Calculations on gaseous NiH(SH)Cl2 with ωB97M-V//ωB97X-D3(BJ) (remark: spin-contaminated; a species has a lower, rearranged form) yield a ground-state spin multiplicity of 1.